RuCp2 adsorbed on amorphous SiO2 with 2.1 OSiMe3 and 2.1 OH per nm², molecular adsorbate, areal density 0.69 nm⁻²
functional: HSE06-D3//r2SCAN+rVV10
remark: not checked against measurements; distant slab atoms move, so it may depend on the cell's size; one small patch, and a learned potential made the glass; the surface is metastable, as it has a lower form
adsorbate binding energy Eb (more negative = stronger binding): -0.93 eV